* 4H-SiC, substitutional lead impurity at the silicon site, 4H polytype, hexagonal (h) Si site, neutral, 1e20 defects/cm³: PBEsol (partly with r2SCAN force constants) + T-matrix and Boltzmann transport (remark: the same calculation in r2SCAN missed its lab check; from a small supercell, whose images affect the defect strongly) mean phonon-defect scattering rate from the mass change alone (2 THz) 6.1 ns⁻¹, mean phonon-defect scattering rate from the mass change alone (3 THz) 100 ns⁻¹, mean phonon-defect scattering rate from the mass change alone (4 THz) 810 ns⁻¹, mean phonon-defect scattering rate from the mass change alone (6 THz) 100 ns⁻¹, mean phonon-defect scattering rate from the mass change alone (8 THz) 59 ns⁻¹, mean phonon-defect scattering rate from the mass change alone (12 THz) 68 ns⁻¹